Simulation summary

Q: What does r²SCAN-L give for a neutral Ir-on-In antisite defect in IrIn<sub>2</sub> intermetallic (space group Fm-3m) (24-atom cell, Ir-rich) (remark: doubtful: it includes the strain energy of another functional's geometry)?
A: The E<sub>f</sub> is 1.12 eV.

Task: estimate the HSE03 result for Sc<sub>4</sub>Sn<sub>2</sub>N (scandium tin nitride) (space group I4/mmm).
Answer: calculated E<sub>gap</sub> 0.00 eV